First-principles data

* 4H-SiC (P63mc), F on C's site next to Sc on Si's site, in its lowest form at each charge: DFT (r2SCAN) (remark: not checked against measurements) minimum principal component of the elastic dipole tensor for q = 0 (positive = expansive) 3.5 eV, P_2 (q = 0), elastic dipole tensor eigenvalue with P_1 ≤ P_2 ≤ P_3 (positive for expansion) 12.8 eV, P_1 in the 0 charge state (elastic dipole principal values ordered P_1 ≥ P_2 ≥ P_3, positive for dilatation of the crystal) 37.5 eV